Computed values

Ce-doped cubic SrTiO3 (Pm-3m) with 3.7% of the Ti sites substituted (6.2×10²⁰ cm⁻³), periodic dopants in charge state q = 0, undoped lattice parameters from r2SCAN, w/o SOC by LAK on r²SCAN geometries (remark: not checked against measurements; forms that distort the whole host were lower) -> mean energy of the Ce f level in the conduction band (above the valence band edge) 3.54 eV, bottom of the Ce f level in the conduction band (above the valence band edge) 3.01 eV, top of the Ce f level in the conduction band (above the valence band edge) 4.13 eV, filling of the Ce f level in the conduction band 0.0 %, share on Ce of the Ce f level in the conduction band 57 %
Ce_Sn-doped Zn2SnO4 (P4122) at 25% site fraction, 3.1×10²¹ Ce/cm³, periodic dopants in charge state q = 0, undoped lattice parameters from r2SCAN, w/o SOC by r2SCAN meta-GGA (remark: not checked against measurements) -> mean energy of the Ce f level in the conduction band (above the valence band edge) 2.73 eV, bottom of the Ce f level in the conduction band (above the valence band edge) 2.29 eV, top of the Ce f level in the conduction band (above the valence band edge) 3.36 eV, filling of the Ce f level in the conduction band 0.0 %, share on Ce of the Ce f level in the conduction band 94 %